Crystal & Case & Theory & Remark & Result \\
\hline
free-standing (111) slab of polar orthorhombic (Pca21) HfO$_{2}$ with 5 cation layers & polar axis along c, 1 HF adsorbed on each surface per 45 Å² cell & LDA on r2SCAN+rVV10 geometries & not checked against measurements; includes the effect of the field from its faces' net charge & excess energy per surface area (mean of both faces, relative to the crystal and free HF at 0 K) 0.798 J/m²; energy relative to the bulk monoclinic (P21/c) phase and free HF at 0 K 272.3 meV per cation; energy change from the bare film (per HF taken up, negative if favorable) -2.441 eV \\
free-standing (001) slab of polar orthorhombic (Pca21) ZrO$_{2}$ with 8 cation layers & polar c axis, 2 H$_{2}$O adsorbed on each surface per 27 Å² cell, surfaces labeled by the as-cut polarization & HSE06 on r2SCAN+rVV10 geometries & not checked against measurements; the film left that phase as it relaxed, and what it became depends on the search & excess energy per surface area (mean of both faces, relative to the crystal and free H2O at 0 K) -0.184 J/m²; energy relative to the bulk monoclinic (P21/c) phase and free H2O at 0 K 24.3 meV per cation \\
free-standing (011) slab of polar orthorhombic (Pca21) Hf$_{0.5}$Zr$_{0.5}$O$_{2}$ with 3 cation layers & polar c axis, alternating Hf/Zr layers, bare surfaces named for the polarization before relaxation & one-shot HSE06 on r2SCAN+rVV10 orbitals and geometries & not checked against measurements; the film left that phase as it relaxed, and what it became depends on the search & excess energy per surface area (mean of both faces, relative to the crystal) 1.344 J/m²; energy relative to the bulk monoclinic (P21/c) phase 1114.0 meV per cation \\